Formula	Symmetry	System	Functional	Remark	Result
Sr7Nb2O12	P2/c	(100) surface	r2SCAN meta-GGA	on (100), next to O and Sr	kinetic barrier to dissociative adsorption of H2 gas with the r2SCAN meta-GGA 0.18 eV; DFT-r2SCAN reaction barrier for H2 dissociation from the adsorbed molecular precursor 0.29 eV; DFT-r2SCAN transition-state energy for bond cleavage in H2 0.18 eV; final-state energy for H2 dissociation onto adjacent sites (r2SCAN) 0.05 eV
Ni12GaTe20Cl3	C2/m	-	r2SCAN+rVV10	-	cell volume per atom 24 A^3/atom
Hg2Ga2S5	C2	-	DD-r2SCANH with spin-orbit coupling	-	calculated bandgap 2.5 eV
RuW17S36	Amm2	-	r2SCAN+rVV10	-	magnetization M 0.0 Bohr magnetons per atom